{"compound": "V_C near the interface in SiO2/4H-SiC model 3, with SiO2 on both polar faces", "system": "0.7 Å into the 4H-SiC from interface 2, the C face, (000-1), of 4H-SiC against SiO2, at a site bonded to 4 Si", "method": "HISS", "remark": "one site in one model; the defect moves or rebonds away from this site; includes a wider rearrangement of the stack; not converged with the cell's size; the same calculation in HSE06 missed its lab check", "effective correlation energy U (charge +1) [eV]": -3.65}
{"compound": "an O vacancy near the interface of orthorhombic HfO2(100) on amorphous SiO2", "system": "3.0 Å into the orthorhombic HfO2 from interface 1, at a site bonded to 4 Hf", "method": "r2SCAN meta-GGA", "remark": "one site in one model; the same calculation in HSE06 missed its lab check", "effective correlation energy U (charge +1) [eV]": 0.13, "effective correlation energy U (charge 0) [eV]": 1.16, "effective correlation energy U (charge -1) [eV]": -0.09}
{"compound": "near-interface Ga vacancy, SiO2 on the polar faces of Al0.25Ga0.75N", "system": "0.8 Å into the Al0.25Ga0.75N from interface 1, the metal face, (0001), of Al0.25Ga0.75N against SiO2, at a site bonded to 3 N + 1 O", "method": "TASK", "remark": "one site in one model; includes a wider rearrangement of the stack; the same calculation in HSE06 missed its lab check", "effective correlation energy U (charge +1) [eV]": 0.39}
{"compound": "near-interface In_Hf in an a-HfO2/a-InGa3Zn2O8 stack", "system": "1.8 Å into the amorphous HfO2 from interface 1, at a site bonded to 6 O", "method": "HISS", "remark": "one site in one model; involves a charge at which the stack's own anions bond to each other; the same calculation in HSE06 missed its lab check", "effective correlation energy U (charge 0) [eV]": -0.56}
{"compound": "O interstitial in amorphous In-Ga-Zn-O (In:Ga:Zn = 2:1:2)", "system": "at a site where it rests at charge 0 as a peroxide ion, with O bonded to Zn at 1.94 Å, Zn at 1.95 Å, and O bonded to Ga at 1.90 Å, Zn at 2.10 Å", "method": "r2SCAN meta-GGA", "remark": "a learned potential made the glass; not checked against measurements, and a related check on crystals missed; a single hole may be bound too weakly; one site in one model; includes a lasting rearrangement of the glass; a lower form of another sort isn't counted", "effective correlation energy U [eV]": -0.78}